Computed values

hydroxylated low-cristobalite SiO2(101) with 4.9 non-geminal silanols per nm², etch step H(g) → H (on its neighbour O), with none of the surface's bonds parted (the first reaction of H• near the Si-O back bond of (*O)2(*S)SiF; S in place of one of the site's O neighbours), 1.63 nm² cell / ωB97M-V//r2SCAN+rVV10 with a CCSD(T) cluster correction (remark: not checked against measurements) / adsorption energy before reaction (negative if bound): 0.03 eV
clean Si(001)-2×1, strained by +1.5% in its plane, reaction AsH3(g) → AsH2* + H* (dissociative adsorption) at the two atoms of one dimer (bare Si and bare Si), 2.44 nm² cell / RPBE//r2SCAN+rVV10 (remark: not checked against measurements) / adsorption energy before reaction (negative if bound): -0.45 eV / E_rxn (product vs. separated reactants): -1.93 eV